We ran DFT (r2SCAN) on Hf at the Σ11 (332)[1-10] symmetric tilt grain boundary in bcc Mo (substituting for Mo 1.9 Å from the boundary plane, one solute atom per 0.93 nm²) (remark: this method missed its lab check) and found that its E_seg vs. substitutional solute in bulk Mo (E_seg < 0: segregation favored) is 0.48 eV.